Computed values

r2SCAN meta-GGA predicts that Mg2Cd4Y3Ag3 (Imm2) has a K$_0$ of 66 GPa.
r2SCAN meta-GGA predicts that CaSr$_3$N$_2$H$_2$ (R$\bar{3}$m, rhombohedral) has a K$_0$ of 49 GPa.
PET-OMat-S (machine-learned potential) gives Sn$_2$NiBa (R$\bar{3}$m, rhombohedral) a K$_0$ of 48 GPa.
PET-OMat-S (machine-learned potential) predicts that Ga$_4$Pt$_3$Sr (P4/mmm, tetragonal) has a K$_0$ of 92 GPa.
rigid-ion Morse (force field) predicts that Sr2Zn3O5 (Immm) has a K$_0$ of 113 GPa.
PET-MAD-S 1.6 (machine-learned potential) gives Pt$_3$IrSb$_8$ (R$\bar{3}$, rhombohedral) a K$_0$ of 109 GPa.
DFT (PBEsol) gives VBaAsO$_6$ (P312, trigonal) a K$_0$ of 107 GPa.
PET-OMat-S (machine-learned potential) predicts that ZnRhHfSc (P4mm, tetragonal) has a K$_0$ of 107 GPa.
DFT (PBEsol) predicts that Pd$_3$PtP (C2/m, monoclinic) has a K$_0$ of 207 GPa.
SevenNet-0 (machine-learned potential) predicts that GaAl$_2$Li$_3$O$_6$ (C2/m, monoclinic) has a K$_0$ of 127 GPa.
EAM (force field) predicts that Pt2Co3Cu3 (C222) has a K$_0$ of 177 GPa.
HSE06 hybrid DFT gives Al$_3$NiPt$_2$TiHf$_2$ (Amm2, orthorhombic) a K$_0$ of 168 GPa.
r2SCAN meta-GGA gives Y2Cu3Al2 (C2/m) a K$_0$ of 87 GPa.
r2SCAN meta-GGA predicts that FeLa$_2$Ge$_4$ (Amm2, orthorhombic) (remark: doubtful) has a K$_0$ of 73 GPa.
DFT (PBEsol) gives Co2PdPtNi5 (Cm) a K$_0$ of 231 GPa.
r2SCAN meta-GGA gives MoW3 (Fm-3m) a K$_0$ of 309 GPa.
MACE-MPA-0 (machine-learned potential) gives Cd$_5$Mg$_2$S$_5$Se$_2$ (Cm, monoclinic) a K$_0$ of 48 GPa.
PET-OMat-S (machine-learned potential) gives FeMnB$_2$ (Amm2, orthorhombic) a K$_0$ of 232 GPa.
PET-OMat-S (machine-learned potential) predicts that MoVSi$_4$ (Cmme, orthorhombic) has a K$_0$ of 187 GPa.
MACE-MPA-0 (machine-learned potential) gives NpNa$_4$O$_5$ (I4/m, tetragonal) a K$_0$ of 46 GPa.
DFT (PBEsol) predicts that Cu$_2$YLaS$_2$Te$_2$ (Pc, monoclinic) has a K$_0$ of 71 GPa.
MACE-MPA-0 (machine-learned potential) gives NiHf$_2$AsP (P6$_3$/mmc, hexagonal) a K$_0$ of 156 GPa.
PET-MAD-S 1.6 (machine-learned potential) gives Pt2AgGa2 (P4/mbm) a K$_0$ of 140 GPa.
MACE-MPA-0 (machine-learned potential) gives Ir2AlInO8 (P-1) a K$_0$ of 187 GPa.